Calculated properties

Calculations on a (11-20)-oriented trigonal CdHgSTe surface (space group P3m1) (slab thickness = 6.5 Å) with DFT-PBE yield an electron affinity of 3.99 eV.
With DFT-PBE, we obtain for a (001)-oriented monoclinic YNbO₄ surface (space group P2/c) (slab thickness = 5.3 Å) an electron affinity of 3.15 eV.
Calculations on the (11-20) surface of InGa4Sb5 (space group R3m) (4.5 Å film) with DFT-PBEsol yield an electron affinity of 3.73 eV.
With HSEsol, we obtain for the (100) surface of rutile TiO2 (space group P42/mnm) (4.6 Å film) an electron affinity of 4.26 eV. Experiment gives TiO2 (rutile, P42/mnm) an electron affinity of 4 eV.
Calculations on a 2D sheet of gamma-GaSe (3 monolayers) with rev-vdW-DF2 (remark: doubtful) yield an electron affinity of 4.42 eV. In the lab, GaSe (phase not stated) shows an electron affinity of 3.35 eV.
Calculations on a (010)-oriented orthorhombic HfZr₃O₈ surface (space group Immm) (slab thickness = 6.9 Å) with DFT-PBEsol yield an electron affinity of 3.65 eV.
Calculations on a 2D sheet of Janus SnSSe (2 monolayers) with DFT (LDA) (remark: doubtful) yield an electron affinity of 5.81 eV.
With hybrid DFT (HSE06), we obtain for a 2D sheet of Nb₂MoWSe₈ an electron affinity of 5.43 eV.
With DFT-PBEsol, we obtain for a (11-20)-oriented trigonal Cd₂SeTe surface (space group P3m1) (slab thickness = 13.3 Å) an electron affinity of 4.30 eV.
With HSEsol, we obtain for a (11-20)-oriented CuPt-ordered InGaAs₂ surface (space group R3m) (slab thickness = 4.2 Å) an electron affinity of 3.48 eV.
Calculations on the (11-20) surface of GeSiC (space group P3m1) (10.0 Å film) with DFT-PBE yield an electron affinity of 4.40 eV.
With HSE06@PBE, we obtain for a (11-20)-oriented trigonal Zn₂SeTe surface (space group P3m1) (slab thickness = 8.4 Å) an electron affinity of 3.30 eV.
Calculations on a (11-20)-oriented rhombohedral InGaAsSb surface (space group R3m) (slab thickness = 8.5 Å) with DFT (LDA) yield an electron affinity of 4.19 eV.
Calculations on a (11-20)-oriented trigonal SnSi₃ surface (space group P3m1) (hydrogen-terminated film, 4.0 Å thick) with LAK yield an electron affinity of 2.47 eV.
Calculations on a 2D sheet of monoclinic HfPtS₂Se₂ (space group Pm) (2 monolayers) with DFT-PBEsol (remark: doubtful) yield an electron affinity of 5.60 eV.
Calculations on a (010)-oriented monoclinic SnSiO₄ surface (space group Pc) (slab thickness = 16.0 Å) with LAK yield an electron affinity of 5.36 eV.
Calculations on the (010) surface of cotunnite-type CaH2 (space group Pnma) (7.1 Å film) with DFT-PBEsol yield an electron affinity of 1.40 eV.
Calculations on a 2D sheet of trigonal MoSeTe (space group P-3m1) (thickness 1 layer) with rVV10 (remark: doubtful) yield an electron affinity of 3.53 eV.
Calculations on a (10-10)-oriented hexagonal AuScO₂ surface (space group P6₃/mmc) (slab thickness = 11.2 Å) with DFT-PBEsol yield an electron affinity of 3.33 eV.
With PBE+D3(BJ), we obtain for a slab cut parallel to the (110) plane of MgO (around 8 Å in thickness) an electron affinity of 2.60 eV.
Calculations on a 2D sheet of monoclinic HfZrS₃Te (space group Cm) (thickness 1 layer) with DFT (r2SCAN) yield an electron affinity of 5.06 eV.
With PBE+D3(BJ), we obtain for a (110)-oriented orthorhombic CdHgS₂ surface (space group Pmn2₁) (slab thickness = 14.6 Å) an electron affinity of 4.81 eV.
With PBE+D3(BJ), we obtain for a 2D sheet of trigonal HfSSe (space group P3m1) (3 monolayers) an electron affinity of 5.07 eV.
Calculations on a (110)-oriented cubic CdO surface (space group F-43m) (slab thickness = 9.1 Å) with optB88-vdW yield an electron affinity of 5.37 eV.